When rhombohedral VCsCl₆ in No. 148 is calculated with DFT-LDA, the softest optical mode frequency at q = 0 (negative if unstable) is 63.79 cm-1.